Task: estimate the DLPNO-CCSD(T)/CBS//B3LYP-D4 plus ωB97M-V/SMD solvation result for the aqueous-phase reaction between HF and Si(OH)₂(NHSiH₃)₂ forming SiH₃(NH₂) and SiF(OH)₂(NHSiH₃) (undissociated molecules at 1 mol/L in pure water, no explicit solvent) (remark: checked against only a few measurements; the continuum hydrates HF too weakly).
Answer: G(products) − G(reactants) at 25 °C -71.8 kJ mol⁻¹

Task: estimate the ωB97M-V/SMD//B3LYP-D4 result for the aqueous reaction H2O2 + Zr(OH)3(NHZrF3) → ZrF3(OOH) + Zr(OH)3(NH2) (undissociated molecules at 1 mol/L in pure water, no explicit solvent) (remark: checked against only a few measurements).
Answer: G(products) − G(reactants) at 25 °C -64.5 kJ mol⁻¹ and electronic reaction energy ΔE -74.9 kJ mol⁻¹

Q: What does PBE0-D3(BJ)/SMD//B3LYP-D4 give for the aqueous-phase reaction between NH₂OH and Si(OH)(OSiH₃)₃ forming Si(ONH₂)(OSiH₃)₃ and H₂O (undissociated molecules at 1 mol/L in pure water, no explicit solvent) (remark: checked against only a few measurements)?
A: The G(products) − G(reactants) at 25 °C is 14.6 kJ mol⁻¹.

Task: estimate the LC-ωPBE-D3(BJ)/SMD//B3LYP-D4 result for the aqueous-phase reaction between H₂O₂ and SiH(GeH₃)₃ forming H₂O and SiH(GeH₃)₂(OGeH₃) (undissociated molecules at 1 mol/L in pure water, no explicit solvent) (remark: checked against only a few measurements).
Answer: G(products) − G(reactants) at 25 °C -401.7 kJ mol⁻¹

Task: estimate the DLPNO-CCSD(T)/CBS//B3LYP-D4 plus ωB97M-V/SMD solvation result for the aqueous-phase reaction between H₂O₂ and SiH₂(SiH₃)₂ forming SiH(OOH)(SiH₃)₂ and H₂ (undissociated molecules at 1 mol/L in pure water, no explicit solvent) (remark: checked against only a few measurements).
Answer: G(products) − G(reactants) at 25 °C -27.0 kJ mol⁻¹

Task: estimate the PBE0-D3(BJ)/SMD//B3LYP-D4 result for the aqueous-phase reaction between H₂O and Si(SiH₃)₃(SiH₂OH) forming SiH₂(OH)₂ and SiH(SiH₃)₃ (undissociated molecules at 1 mol/L in pure water, no explicit solvent) (remark: checked against only a few measurements).
Answer: G(products) − G(reactants) at 25 °C -83.3 kJ mol⁻¹

Q: What does ωB97M-V/C-PCM//B3LYP-D4 give for the aqueous reaction H2SO4 + Ti(OH)3(NHTi(OH)3) → Ti(OH)3(OS(O)2(OH)) + Ti(OH)3(NH2) (undissociated molecules at 1 mol/L in pure water, no explicit solvent) (remark: checked against only a few measurements)?
A: The G(products) − G(reactants) at 25 °C is -96.9 kJ mol⁻¹.

Task: estimate the DLPNO-CCSD(T)/CBS//B3LYP-D4 plus ωB97M-V/SMD solvation result for H₂O₂(aq) + Zn(OH)(OSn(OH)₃)(H₂O)₂(aq) → Zn(OH)(OOH)(H₂O)₂(aq) + Sn(OH)₄(aq) (undissociated molecules at 1 mol/L in pure water, no explicit solvent) (remark: checked against only a few measurements).
Answer: G(products) − G(reactants) at 25 °C 4.6 kJ mol⁻¹

Q: What does ωB97M-V/C-PCM//B3LYP-D4 give for the aqueous-phase reaction between HF and Ge(OH)₃(SnH₃) forming GeF(OH)₃ and SnH₄ (undissociated molecules at 1 mol/L in pure water, no explicit solvent) (remark: checked against only a few measurements)?
A: The G(products) − G(reactants) at 25 °C is -28.1 kJ mol⁻¹.

Q: What does LC-ωPBE-D3(BJ)/SMD//B3LYP-D4 give for the aqueous reaction HF + Si(OH)3(OSiF2(OSi(OH)3)) → Si(OH)4 + Si(OH)3(OSiF3) (undissociated molecules at 1 mol/L in pure water, no explicit solvent) (remark: checked against only a few measurements; the continuum hydrates HF too weakly)?
A: The G(products) − G(reactants) at 25 °C is -13.8 kJ mol⁻¹.

Task: estimate the PBE0-D3(BJ)/SMD//B3LYP-D4 result for the aqueous-phase reaction between H₂O₂ and Ge(OH)₄ forming H₂O and Ge(OH)₃(OOH) (undissociated molecules at 1 mol/L in pure water, no explicit solvent) (remark: checked against only a few measurements).
Answer: G(products) − G(reactants) at 25 °C 22.2 kJ mol⁻¹

Q: What does LC-ωPBE-D3(BJ)/SMD//B3LYP-D4 give for the aqueous-phase reaction between NH₂OH and SiH(SiH₃)₃ forming SiH(ONH₂)(SiH₃)₂ and SiH₄ (undissociated molecules at 1 mol/L in pure water, no explicit solvent) (remark: checked against only a few measurements)?
A: The G(products) − G(reactants) at 25 °C is -37.6 kJ mol⁻¹.

Task: estimate the LC-ωPBE-D3(BJ)/SMD//B3LYP-D4 result for the aqueous-phase reaction between CH₃C(O)OOH and Si(OH)₃(GeH₃) forming CH₃COOH and Si(OH)₃(OGeH₃) (undissociated molecules at 1 mol/L in pure water, no explicit solvent) (remark: checked against only a few measurements).
Answer: G(products) − G(reactants) at 25 °C -467.8 kJ mol⁻¹

Q: What does r2SCAN-D4/SMD//B3LYP-D4 give for the aqueous-phase reaction between HCl and Si(OH)₃(NH₂) forming NH₃ and SiCl(OH)₃ (undissociated molecules at 1 mol/L in pure water, no explicit solvent) (remark: checked against only a few measurements)?
A: The G(products) − G(reactants) at 25 °C is -37.9 kJ mol⁻¹.

Q: What does LC-ωPBE-D3(BJ)/SMD//B3LYP-D4 give for the solution-phase reaction Mo(O)₂(OH)(OMo(O)₂(OH)) + CH₃COOH = Mo(O)₂(OH)(OC(O)(CH₃)) + Mo(O)₂(OH)₂ (as written, in water) (undissociated molecules at 1 mol/L in pure water, no explicit solvent) (remark: checked against only a few measurements)?
A: The G(products) − G(reactants) at 25 °C is 33.6 kJ mol⁻¹.

Task: estimate the PBE0-D3(BJ)/SMD//B3LYP-D4 result for the aqueous reaction H2O2 + SiH(GeH3)(SiH3)2 → H2O + SiH(GeH3)(SiH3)(OSiH3) (undissociated molecules at 1 mol/L in pure water, no explicit solvent) (remark: checked against only a few measurements).
Answer: G(products) − G(reactants) at 25 °C -453.1 kJ mol⁻¹